O2Si in P6322, -0.75% biaxial strain in the (11-20) plane / Tersoff (force field) / energy relative to the unstrained cell: -2.522 meV/atom / mean in-plane stress, positive in tension: 0.209 GPa
AgCo4Cu3 in I4/mmm, +2.4% uniaxial strain along [001] / SevenNet-l3i5 (machine-learned potential) / energy relative to the unstrained cell: 2.994 meV/atom / uniaxial stress, positive in tension: 3.343 GPa